First-principles data

We ran r2SCAN+rVV10 on the reaction Si-OH + CH3OH → Si-OCH3 + H2O of one molecule with one Si-OH bond in amorphous SiO2 with one OH group to six Si (modelled as Si36O75H6) (at one 1.61 Å bond picked as typical, with the attacked Si bonded to 4 O, and the leaving O to 1 H and 1 Si at an angle of 123° to the bond, in the product) (remark: the glass is a bond-switching model) and found that its Bader charge on the attacked Si atom is 3.26 e and its atoms-in-molecules (AIM) net charge of the molecule's oxygen is -1.40 e.
We ran r2SCAN+rVV10 on the reaction Si-C + HCl → Si-Cl + H-C of one molecule with one Si-C bond in Si46N32C26H28 model of a-SiCN:H at 21 at% H (at one 1.96 Å bond picked for a low transition state and as typical, with the attacked Si bonded to 2 N and 2 C, and the leaving C to 1 H and 3 Si at angles of 106°, 114° and 120° to the bond, at the transition state) (remark: the glass is a bond-switching model) and found that its Bader charge on the attacked Si atom is 2.84 e, its leaving C Bader charge is -1.73 e, its atoms-in-molecules (AIM) net charge of the molecule's chlorine is -0.64 e and its Bader charge q(H) of the transferred atom is 0.25 e.
We ran r2SCAN+rVV10 on the reaction Si-N + HBr → Si-Br + H-N of one molecule with one Si-N bond in amorphous SiBCN with 8% H (modelled as Si28B24N54C8H10) (at one 1.67 Å bond picked as typical, with the attacked Si bonded to 3 N and 1 C, and the leaving N to 3 Si at angles of 124° and 140° to the bond, before the molecule comes) (remark: the glass is a bond-switching model) and found that its Bader charge on the attacked Si atom is 2.98 e and its leaving N Bader charge is -2.33 e.
We ran r2SCAN+rVV10 on the reaction Si-O + NH3 → Si-NH2 + H-O of one molecule with one Si-O bond in non-crystalline La2Si2O7 (at one 1.62 Å bond picked for a low transition state, with the attacked Si bonded to 4 O, and the leaving O to 1 Si and 2 La at angles of 85° and 125° to the bond, at the transition state) (remark: a learned potential made the glass; other bonds change too; the highest of 3 saddles; a higher saddle may lie on the way) and found that its Bader charge on the attacked Si atom is 3.18 e, its leaving O Bader charge is -1.45 e, its atoms-in-molecules (AIM) net charge of the molecule's nitrogen is -1.41 e and its Bader charge q(H) of the transferred atom is 0.64 e.
We ran r2SCAN+rVV10 on the reaction Si-CH3 + HBr → Si-Br + CH4 of one molecule with one Si-CH3 bond in porous OSG (SiCOH) network of composition Si27C18O45H54 with three Si atoms for every two methyl groups (initial state with the molecule next to the bond, one site chosen for a low-lying TS, bond length 1.84 Å, attacked Si neighbors: 3 O + 1 C, leaving C neighbors: 3 H + 1 Si, angles to the bond: 111°, 111°, 112°) (remark: the glass is a bond-switching model) and found that its Bader charge on the attacked Si atom is 3.16 e, its leaving C Bader charge is -0.72 e, its atoms-in-molecules (AIM) net charge of the molecule's bromine is -0.23 e and its Bader charge q(H) of the transferred atom is 0.22 e.
When the reaction Si-H + NH3 → Si-NH2 + H2 of one molecule with one Si-H bond in silicon-rich a-SiN:H ([H] = 13 at.%, cell composition Si52N56H16) (at one 1.49 Å bond picked for a low transition state, with the attacked Si bonded to 2 H and 2 N, and the leaving H to 1 Si, at the transition state) is calculated with r2SCAN+rVV10 (remark: the glass is a bond-switching model; other bonds change too), the Bader charge on the attacked Si atom is 3.01 e, the leaving H Bader charge is -0.49 e, the atoms-in-molecules (AIM) net charge of the molecule's nitrogen is -1.57 e and the Bader charge q(H) of the transferred atom is 0.35 e.
We ran r2SCAN+rVV10 on the reaction Si-N + HCl → Si-Cl + H-N of one molecule with one Si-N bond in non-crystalline Si2N2O (product of attack at the Si of one SiN4 unit, on a typical 1.7 Å bond whose leaving N was shared by 3 Si at 111° and 116° to it) (remark: a learned potential made the glass; the molecule splits at another bond first; the attacked bond doesn't fully break) and found that its Bader charge on the attacked Si atom is 3.10 e, its leaving N Bader charge is -2.00 e, its atoms-in-molecules (AIM) net charge of the molecule's chlorine is -0.73 e and its Bader charge q(H) of the transferred atom is 0.42 e.
We ran r2SCAN+rVV10 on the reaction Si-C + CH3OH → Si-OCH3 + H-C of one molecule with one Si-C bond in organosilicate glass (SiCOH) with 25% of its bridges as Si-CH2-Si (Si32C16O48H32 model) (for a single bond of 1.88 Å chosen as representative, the attacked Si having 2 O and 2 C nearest neighbours and the leaving C having 2 H and 2 Si at 107°, 108° and 118° to the bond, molecule adjacent prior to reaction) (remark: the glass is a bond-switching model) and found that its Bader charge on the attacked Si atom is 3.03 e, its leaving C Bader charge is -1.46 e, its atoms-in-molecules (AIM) net charge of the molecule's oxygen is -1.18 e and its Bader charge q(H) of the transferred atom is 0.61 e.
When the reaction Si-O + H2S → Si-SH + H-O of one molecule with one Si-O bond in organosilica glass (SiCOH) with Si:CH3 = 3:1 (model composition Si30C10O55H30) (in the transition-state structure for one 1.62 Å bond of the attacked SiO4 unit, selected for a low-energy TS, the leaving O bridging 2 Si at an angle of 122°) is calculated with r2SCAN+rVV10 (remark: the glass is a bond-switching model), the Bader charge on the attacked Si atom is 3.16 e, the leaving O Bader charge is -1.54 e, the atoms-in-molecules (AIM) net charge of the molecule's sulfur is -0.42 e and the Bader charge q(H) of the transferred atom is 0.43 e.
We ran r2SCAN+rVV10 on the reaction Si-O + HBr → Si-Br + H-O of one molecule with one Si-O bond in bond-switching model of amorphous SiO2 at normal density (at the TS of a reactive Si–O bond of 1.63 Å, one chosen for a low product, attacked Si bound to 4 O, leaving O bound to 2 Si, angle 133° to the bond) (remark: the glass is a bond-switching model) and found that its Bader charge on the attacked Si atom is 3.17 e, its leaving O Bader charge is -1.54 e, its atoms-in-molecules (AIM) net charge of the molecule's bromine is -0.63 e and its Bader charge q(H) of the transferred atom is 0.62 e.
When the reaction Si-N + H2 → Si-H + H-N of one molecule with one Si-N bond in non-crystalline Hf2Si2O5N2 (at one 1.78 Å bond picked for a low product, with the attacked Si bonded to 3 O and 1 N, and the leaving N to 3 Si at angles of 116° and 120° to the bond, in the product) is calculated with r2SCAN+rVV10 (remark: a learned potential made the glass), the Bader charge on the attacked Si atom is 3.11 e, the leaving N Bader charge is -2.03 e, the AIM charge on the attacking hydrogen atom from the reactant molecule is -0.66 e and the Bader charge q(H) of the transferred atom is 0.50 e.
When the reaction Si-O + CH3OH → Si-OCH3 + H-O of one molecule with one Si-O bond in organosilicate glass (SiCOH) with CH3/Si = 1 (Si22C22O33H66 model) (at the TS for a typical Si–O bond with length 1.62 Å and Si–O–Si angle 132°, attacked Si having 3 O and 1 C neighbors, leaving O having 2 Si) is calculated with r2SCAN+rVV10 (remark: the glass is a bond-switching model), the Bader charge on the attacked Si atom is 3.16 e, the leaving O Bader charge is -1.55 e, the atoms-in-molecules (AIM) net charge of the molecule's oxygen is -1.34 e and the Bader charge q(H) of the transferred atom is 0.65 e.
We ran r2SCAN+rVV10 on the reaction Si-O + H2 → Si-H + H-O of one molecule with one Si-O bond in BSG (Si30B8O72, B:Si = 4:15) (reacted configuration for one typical 1.62 Å bond, starting first shell of attacked Si: 4 O, of departing O: 2 Si, starting angle at O 136°) (remark: the glass is a bond-switching model) and found that its Bader charge on the attacked Si atom is 3.13 e, its leaving O Bader charge is -1.47 e, its AIM charge on the attacking hydrogen atom from the reactant molecule is -0.65 e and its Bader charge q(H) of the transferred atom is 0.65 e.
When the reaction Si-O + H2S → Si-SH + H-O of one molecule with one Si-O bond in SiOCN (amorphous, 11 at% H, model formula Si40O40N18C10H14) (at one 1.61 Å bond picked as typical, with the attacked Si bonded to 2 O, 1 N and 1 C, and the leaving O to 2 Si at an angle of 152° to the bond, with the molecule beside it, before it reacts) is calculated with r2SCAN+rVV10 (remark: the glass is a bond-switching model), the Bader charge on the attacked Si atom is 3.10 e, the leaving O Bader charge is -1.64 e, the atoms-in-molecules (AIM) net charge of the molecule's sulfur is 0.09 e and the Bader charge q(H) of the transferred atom is -0.02 e.
When the reaction Si-O + NH3 → Si-NH2 + H-O of one molecule with one Si-O bond in non-crystalline ZrSiO4 (after reaction, 1.64 Å bond chosen as representative, attacked SiO_4 site, leaving O bound to 1 Si and 2 Zr at 113° and 132° to the reacting bond) is calculated with r2SCAN+rVV10 (remark: a learned potential made the glass; other bonds change too), the Bader charge on the attacked Si atom is 3.21 e, the leaving O Bader charge is -1.31 e, the atoms-in-molecules (AIM) net charge of the molecule's nitrogen is -1.55 e and the Bader charge q(H) of the transferred atom is 0.62 e.
We ran r2SCAN+rVV10 on the reaction Si-Si + HBr → Si-Br + H-Si of one molecule with one Si-Si bond in non-crystalline SiOₓ of composition x = 1.75 (Si40O70 cell) (at the TS, representative 2.35 Å Si–Si bond, attacked Si with 3 O + 1 Si neighbours, leaving Si with 3 O + 1 Si neighbours at 106°, 109°, 117° to the bond) (remark: the glass is a bond-switching model; other bonds change too) and found that its Bader charge on the attacked Si atom is 3.09 e, its leaving Si Bader charge is 3.06 e, its atoms-in-molecules (AIM) net charge of the molecule's bromine is -0.54 e and its Bader charge q(H) of the transferred atom is -0.77 e.